DFT results

the aqueous cleavage of the Si-N bond of Si(NH2)3-N(SiH3)2 (a cluster model of silicon nitride) by water (helped by H3PO4), 3 further explicit waters, etchant at 1 mol/L, associative path
functional: ωB97M-V/SMD//B3LYP-D4
remark: this method missed its lab check
electronic energy of the third intermediate relative to the separated reactants (adduct): -124.7 kJ/mol
electronic energy of the fourth transition state relative to the separated reactants (Si-O forms and H transfer): -95.2 kJ/mol
electronic energy of the fourth intermediate relative to the separated reactants (adduct): -173.6 kJ/mol
electronic energy of the fifth transition state relative to the separated reactants (H transfer): -132.1 kJ/mol
electronic energy of the fifth intermediate relative to the separated reactants (adduct): -146.8 kJ/mol
electronic energy of the sixth transition state relative to the separated reactants (Si-N breaks): -111.2 kJ/mol

gaseous Ni(OMe)2, name: dimethoxonickel
functional: ωB97X-D3(BJ)
Hirshfeld charge on the Ni atom: 0.45 e
Hirshfeld charge on each methoxo ligand: -0.23 e
Hirshfeld spin population on the Ni atom: 1.53
Hirshfeld spin population on each methoxo ligand: 0.24

single I-for-Ti substitution 4.0 Å under the terminating Al plane of Al<sub>3</sub>Ti(110), off-site relaxation of I
functional: r2SCAN+rVV10 on rescaled rev-vdW-DF2 geometries
remark: the same calculation in rev-vdW-DF2 missed its lab check on pure metals; a host atom moved far off its site
substitution energy (I taken from gaseous HI minus ½ H2, Ti returned to solid Ti): 3.98 eV

CSi [F-43m, No. 216], pure shear stress on the (111) plane in the [11-2] direction
functional: RPBE
remark: the same calculation in r2SCAN missed its lab check; another distortion may set in much earlier
ideal shear strength (first peak of the true stress): 27.9 GPa